second transition state in the aqueous cleavage of the Ge-Ge bond of Ge(GeH3)(OH)2-GeH3 (a cluster model of germanium) by water, 3 further explicit waters, in pure water, associative path; at this point: Ge-Ge breaks / B3LYP-D4/C-PCM / d(Ge–Ge) for the bond to the leaving group 3.338 angstrom / magnitude of the imaginary wavenumber 78 1/cm
MoBr₂/β-Mo₂N(001) (mixed Mo/N termination) / rev-vdW-DF2 (remark: this method missed its lab check) / formation energy with Mo(s), HBr(g) and H₂(g) as reference states -2.83 eV
the gas-phase ligand exchange Pt(CH2CHCH2)2 + AlCl3 → Pt(CH2CHCH2)Cl + Al(CH2CHCH2)Cl2 / ωB97X-D3(BJ) / molar entropy of the transition structure for elementary step 1 of 2 on the singlet PES relative to the separated reactants (298 K, 1 bar) -173.6 J/(mol K) / change in zero-point energy from the free reactants to the transition state of step 1 of 2 on the singlet surface 4.1 kJ mol⁻¹
an O vacancy near the interface of SiO2 on 4H-SiC(1-100), 2.6 Å into the amorphous SiO2 from interface 2, at a site bonded to 2 Si, Fermi level at the VBM of 4H-SiC, against O2 molecules / HSE06 (remark: one site in one model; not checked against measurements) / formation energy (q = +2) 5.01 eV / formation energy (q = +1) 5.51 eV / formation energy (q = 0) 5.31 eV
Si(CH₃)₄ + SiH₄ → CH₃Si(CH₃)₂SiH₃ + CH₄ silylation transition state in the gas phase, along the singlet reaction coordinate / ωB97X-D3(BJ) / r(Si–C) for the bond being broken 2.23 angstrom / bond order (Mayer) of the Si–C bond undergoing cleavage 0.49 / r(H–Si) for the bond being broken 2.08 angstrom / bond order (Mayer) of the H–Si bond undergoing cleavage 0.29 / length of the forming Si–Si bond 2.84 angstrom / Mayer bond index of the incipient Si–Si bond 0.44
an isolated pair of neutral O and Cl atoms, lowest electronic state found, relative to the separate atoms / scalar-relativistic Hartree-Fock (remark: not checked against measurements) / V(r = 0.1 Å) 10148.0 eV / V(r = 0.125 Å) 7131.7 eV / V(r = 0.15 Å) 5275.4 eV / V(r = 0.2 Å) 3149.6 eV / V(r = 0.25 Å) 1996.2 eV / V(r = 0.3 Å) 1321.0 eV
near-interface trivalent silicon (two N back bonds, one O back bond), Si₂N₂O on Si(001), 3.4 Å into the amorphous Si2N2O from interface 2, total charge 0, reaction: Si-H + HF → Si-F + H2 / RPBE (remark: one path at one site in one model; not checked against measurements) / reverse energy barrier 2.02 eV
an O vacancy in amorphous In-Ga-Zn oxide (In:Ga:Zn = 3:2:1), Fermi level at the conduction band minimum, against ½O2 / HSE06 (relaxed in HSE06) (remark: a learned potential made the glass; not checked against measurements) / standard deviation among samples of the sum E_f(most stable site) + long-range E_m, charge +2 0.19 eV
single F adatom on the Ti(0001) surface / r²SCAN+rVV10 (remark: this method missed its lab check on barriers) / surface migration energy by the hopping mechanism, easiest direction 0.449 eV
gas-phase reaction MoCl4(OH) → MoCl4 + OH / PBE0-D3(BJ) (remark: not checked against measurements) / enthalpy of bond dissociation at 298 K 237.2 kJ mol⁻¹ / entropy of reaction at 298 K and 1 bar 142 J/(mol K)
SiO2 on Si(111) (model 2), Si atom (bonded to 4 O at 1.61 to 1.64 Å; 5.5 Å into the amorphous SiO2 from the interface) in a stack / HSE06 ΔSCF (remark: atoms' shifts narrowly missed their lab check; one small model of the interface; the frozen core made Si's shifts 12% too large in test molecules; includes this model's interface dipole) / Si 2p CLS vs. mean BE inside the Si 4.17 eV
the reaction SiH4* + F* → SiH3* + HF* on Mo(111) / optB88-vdW//rev-vdW-DF2 (remark: the same calculation in rev-vdW-DF2 missed its lab check; the barrier may be far too high, as the path may not begin at the reactant's lowest pose; probably too high; only an estimate, as no saddle converged) / activation barrier from reactants adsorbed at infinite separation 0.63 eV
amorphous In-Ga-Zn oxide (In:Ga:Zn = 4:1:1), O atom (bonded to 4 In; 2.65 Å from the defect) at an O vacancy holding two H (charge +2; as one H on metal and a hydroxyl; the missing O was bonded to 3 In and 1 Ga; nearest metals In at 2.2 Å, In at 2.2 Å, In at 2.3 Å, Ga at 2.4 Å and In at 3.1 Å) / r2SCAN (remark: such values missed their lab check; a learned potential made the glass) / C_Q(¹⁷O) 2.95 MHz / η_Q 0.69
B in place of one Si atom 2.6 Å below the Si-terminated MnP-type RhSi(011) surface, axes b < a < c / rev-vdW-DF2 / h_B above the clean-surface top atomic plane -2.63 angstrom / off-site relaxation distance of boron 0.19 angstrom / nearest-neighbor B–Rh distance 2.16 angstrom / B Bader charge 0.12 e / largest shift in a host atom's position 0.39 angstrom
a-InGaZnO₄ at a low density of 5.53 g/cm³, In atom (bonded to 5 O; 3.36 Å from the defect) at interstitial H (charge -1; as a hydroxyl; nearest metals Zn at 2.4 Å, Zn at 2.6 Å, In at 2.8 Å, Zn at 3.2 Å and In at 3.3 Å) / r2SCAN (remark: not checked against measurements; a learned potential made the glass; metals trap two of the electrons, and in HSE06 such forms are almost never as stable as charge +1; without the cell's charged background, about 0.2 eV higher per unit of positive charge; with the core hole its sign may differ) / initial-state In 1s binding energy relative to the average for indium in the defect-free film -0.12 eV / In 1s binding energy shift in the initial-state approximation, relative to the same atom without the defect -0.03 eV
ZrN (zirconium nitride) (space group Fm3̄m, #225), 1/2[11̄0](111) slip / r2SCAN (remark: not checked against measurements) / γ_us (normal relaxation only) 2089 mJ/m² / fractional slip displacement at the energy maximum, relaxed only along the plane normal 0.5 / τ_max (relaxed only along the normal) 28.65 GPa